Computed values

In experiments on AlN (P63mc), the formation enthalpy is -76.1 kcal/mol (298 K, dissociation pressure). LAK gives w-aluminium nitride (remark: doubtful: it includes the strain energy of another functional's geometry) a formation energy of -1.6 eV atom⁻¹.
MACE-MPA-0 (machine-learned potential) gives the neutral point defect Li(i) in yttrium sesquioxide (R-3c) (30-atom host supercell, Y-rich regime) a ΔE_f of 0.6 eV.
GGA-PBE predicts that Ga2Sc3AlB2N8 (C2) (remark: doubtful: the cell and its end members may not have kept one structure) has an energy of mixing ΔE_mix (reference states: GaAl2BN4 and GaSc2BN4, both in space group Aem2) of 102.3 meV atom⁻¹.
GGA-PBE predicts that the neutral point defect V(C) (site 1 of 2) in 4H-carborundum (P63mc) (72-atom supercell) has a theoretical occupied-unoccupied gap of 0.000 eV.